Simulation summary

1. protolytic elimination of HCl from CrO2Cl2 + HCOOH to form CrO2(HCOO)Cl in the gas phase: ωB97M-V//ωB97X-D3(BJ) Eckart tunneling factor at the highest transition state (100 °C) 1, Eckart tunneling factor at the highest transition state (200 °C) 1, Eckart tunneling factor at the highest transition state (300 °C) 1, Eckart tunneling factor at the highest transition state (400 °C) 1
2. gas-phase reaction WF6 + HOSiH2OSiH2OH → W(OSiH2OSiH2OH)F5 + HF, path: proton relay through the neighboring OH; second reactant: a molecular model of a pair of neighbouring silanols; surface modeled: silica: ωB97M-V//ωB97X-D3(BJ) Eckart tunneling factor at the highest transition state (100 °C) 1.1, Eckart tunneling factor at the highest transition state (200 °C) 1, Eckart tunneling factor at the highest transition state (300 °C) 1, Eckart tunneling factor at the highest transition state (400 °C) 1
3. the gas-phase oxygen transfer OsO4 + CO → OsO3 + CO2: ωB97M-V//ωB97X-D3(BJ) (remark: spin-contaminated) Eckart tunneling factor at the highest transition state (100 °C) 1.9, Eckart tunneling factor at the highest transition state (200 °C) 1.5, Eckart tunneling factor at the highest transition state (300 °C) 1.3, Eckart tunneling factor at the highest transition state (400 °C) 1.2
4. the gas-phase reaction MoOF4 + C6H5OH → MoO(OC6H5)F3 + HF, second reactant: a molecular model of a phenolic hydroxyl; surface modeled: an oxidised carbon mask, or a resist: ωB97M-V//ωB97X-D3(BJ) Eckart tunneling factor at the highest transition state (100 °C) 1.4, Eckart tunneling factor at the highest transition state (200 °C) 1.2, Eckart tunneling factor at the highest transition state (300 °C) 1.2, Eckart tunneling factor at the highest transition state (400 °C) 1.1
5. ligand-exchange pathway from Hf(CH3O)4 + AlH3 to HfH(CH3O)3 + AlH2(CH3O) in the gas phase: ωB97M-V//ωB97X-D3(BJ) Eckart tunneling factor at the highest transition state (100 °C) 1, Eckart tunneling factor at the highest transition state (200 °C) 1, Eckart tunneling factor at the highest transition state (300 °C) 1, Eckart tunneling factor at the highest transition state (400 °C) 1
6. gas-phase reaction H2O + SiH(OSiH3)3 → H2 + Si(OH)(OSiH3)3, second reactant: a molecular model of a hydride; surface modeled: silica: ωB97M-V//ωB97X-D3(BJ) Eckart tunneling factor at the highest transition state (100 °C) 3.1, Eckart tunneling factor at the highest transition state (200 °C) 1.9, Eckart tunneling factor at the highest transition state (300 °C) 1.5, Eckart tunneling factor at the highest transition state (400 °C) 1.4
7. the gas-phase oxidative addition Ru(cymene) + NH3 → RuH(cymene)(NH2), cymene: p-cymene: ωB97M-V//ωB97X-D3(BJ) (ωB97X-V for some structures) Eckart tunneling factor at the highest transition state (100 °C, triplet path) 2.3, Eckart tunneling factor at the highest transition state (200 °C, triplet path) 1.7, Eckart tunneling factor at the highest transition state (300 °C, triplet path) 1.4, Eckart tunneling factor at the highest transition state (400 °C, triplet path) 1.3
8. gas-phase protolysis Co(acac)2 + HCl → Co(acac)Cl + Hacac, Hacac: acetylacetone (enol), acac: acetylacetonate: ωB97M-V//ωB97X-D3(BJ) Eckart tunneling factor at the highest transition state (100 °C) 1, Eckart tunneling factor at the highest transition state (200 °C) 1, Eckart tunneling factor at the highest transition state (300 °C) 1, Eckart tunneling factor at the highest transition state (400 °C) 1